Formula  Symmetry  Functional  Average volume per atom [Å³ per atom]
ordered CaCu4Sb1.5As0.5  Amm2, no. 38  r2SCAN meta-GGA  18
RbNbCl6  R-3m, no. 166  GGA-PBEsol  29
SrMgCu2Zn2  P-3m1, no. 164  GGA-PBEsol  19
TaAg  Pm-3m, no. 221  PET-OMat-S (machine-learned potential)  18
Nb2MoCo  P4/mmm, no. 123  SevenNet-l3i5 (machine-learned potential)  16
TaNiSi  Pnma, no. 62  GGA-PBEsol  13
KCaBr3  R-3, no. 148  r2SCAN meta-GGA  36
Y3Sc2InN6  C2/m  GGA-PBEsol  13
HfTiVTa2C5  Pm, no. 6  r2SCAN meta-GGA  11
La5Cu4Zn  P4/mmm, no. 123  GGA-PBEsol  24
Sr3RhC3P2N  Pm, no. 6  CAM-B3LYP  22
ordered MgS0.8Se0.2  I4/mmm, no. 139  r2SCAN meta-GGA  18